DFT results

Task: estimate the LAK on r2SCAN geometries result for an O atom (bonded to 2 Ga and 1 Zn at 1.86 to 1.89 Å) in amorphous oxide with a metal composition of In:Ga:Zn = 1:1:4 (defect-free quenched configuration #3) (remark: such values missed their lab check; a learned potential made the glass).
Answer: ¹⁷O QCC (C_Q) 5.04 MHz

Q: What does r2SCAN with semicore states give for a Ga atom (bonded to 5 O at 1.85 to 2.32 Å) in amorphous oxide with a metal composition of In:Ga:Zn = 2:1:1 (defect-free quenched configuration #1) (remark: such values missed their lab check; a learned potential made the glass)?
A: The ⁷¹Ga C_Q is -19.3 MHz.

Task: estimate the HSE06 ΔSCF result for an O atom (bonded to 1 Si at 1.61 Å and 1 In at 2.00 Å with an angle of 132°; 1.8 Å from the defect's centre; 0.9 Å into the amorphous SiO2 from the interface) at an O vacancy with added 2 H (charge +2; 1.0 Å into the amorphous SiO2 from the interface) in a stack of a-SiO2 on a-InGaZnO4 (remark: atoms' shifts narrowly missed their lab check; one small model of the interface; includes a wider rearrangement of the stack).
Answer: defect-induced shift in the O 1s binding energy of the same atom 1.68 eV

Q: What does r2SCAN-D4//PBE0-D3(BJ) give for the gas-phase reaction TeMeCl → TeCl + Me (remark: spin-orbit coupling is treated only roughly)?
A: The reaction enthalpy for bond cleavage at 298 K is 201.6 kJ mol⁻¹.

Task: estimate the r2SCAN+rVV10 result for monoclinic (P21/c) HfO2 with V on 12.5% of the cation sites and compensating vacancies on 3.12% of the cation sites (stress-free, one quasi-random Hf27V4O64 cell) (remark: not checked against measurements).
Answer: total energy difference with respect to the polar Pca2_1 polymorph -51.0 meV per formula unit

Q: What does r2SCAN+rVV10 give for one palladium atom on a suspended hexagonal BN single layer with a four-atom nanopore centred on a missing N site, its three neighbours also missing (at its adsorption site)?
A: The Bader effective charge of Pd, positive for electron loss is 0.82 e, the Hirshfeld magnetic moment of Pd is 0.26 Bohr magnetons, the total magnetisation is 2 Bohr magnetons and the shortest Pd–N interatomic distance is 1.88 Å.

Task: estimate the one-shot HSE06 on r2SCAN+rVV10 orbitals and geometries result for an isolated slab with 7 metal-atom layers built from bulk P21/c Hf0.5Zr0.5O2 in the (101) orientation (bare, with alternating planes of hafnium and zirconium) (remark: not checked against measurements; the k-mesh can miss a band edge).
Answer: mean ionization potential (IP) of the top and bottom surfaces 7.19 eV, mean electron affinity of the two faces 1.48 eV and calculated energy band gap (counting any surface states) 5.7 eV

Q: What does optB88-vdW//rev-vdW-DF2 give for CH3CH2OH adsorbed on the Ir(111) surface (remark: the same calculation in rev-vdW-DF2 missed its lab check)?
A: The E_ads (negative if bound) is -0.83 eV and the energy of formation from CH4(g), H2O(g) and H2(g) is 0.82 eV.

Q: What does ωB97M-V/SMD//B3LYP-D4 give for aqueous-phase scission of the silicon–oxygen bond in Si(OSiH3)3-OSiH3 (a molecular model for SiO2) by the F⁻ ion (extra explicit waters: 3, etchant: 1 M, mechanism: associative) (remark: this method missed its lab check)?
A: The contribution of the gas-phase electronic energy to Δ‡G at T = 25 °C is -79.5 kJ mol⁻¹, the contribution of implicit solvation to the free energy of activation at 25 °C is 74.3 kJ mol⁻¹, the ΔZPE term of the free-energy barrier ΔG‡ at 25 °C is 14.2 kJ mol⁻¹, the ΔH_therm contribution to ΔG‡(25 °C) is -6.8 kJ mol⁻¹ and the entropic contribution (−TΔS‡) to the Gibbs free energy of activation at 25 °C is 77.0 kJ mol⁻¹.

Task: estimate the r2SCAN+rVV10 result for Ti_int inside the layer in free-standing InSe monolayer (remark: the same atoms are lower as another defect; such values missed their lab check).
Answer: (+/0) level relative to the valence band maximum 1.00 eV, (+/0) level's depth below the conduction band minimum 1.07 eV, charge-state transition energy E(+1/0) on the absolute vacuum scale -5.27 eV, (0/−) level relative to the valence band maximum 1.84 eV, (0/−) level's depth below the conduction band minimum 0.23 eV and charge-state transition energy E(0/-1) on the absolute vacuum scale -4.43 eV

Task: estimate the rev-vdW-DF2 result for an adlayer of Cp on Si-terminated HfSi(210) (axes b < c < a) (cell cross-section 1.07 nm^2).
Answer: Φ at 0.9 adsorbates per nm² 4.15 eV, average Bader charge per adsorbate at a coverage of 0.9 nm⁻² -0.52 e, Φ at 1.9 adsorbates per nm² 4.03 eV, average Bader charge per adsorbate at a coverage of 1.9 nm⁻² -0.54 e, Φ at 2.8 adsorbates per nm² 3.95 eV and average Bader charge per adsorbate at a coverage of 2.8 nm⁻² -0.56 e

Task: estimate the r2SCAN ΔSCF result for the As-B pair (As_Si–B_Si) in alpha-quartz silica (charge 0, atom: O with 1 As at 1.64 Å and 1 B at 1.71 Å, 1.6 Å from the defect) (remark: such values missed their lab check).
Answer: O 1s core-level shift (CLS) referenced to the ideal bulk crystal -0.29 eV, initial-state contribution to the O 1s core-level shift relative to the perfect crystal 0.52 eV and final-state term of the O 1s CLS (referenced to the defect-free bulk) -0.81 eV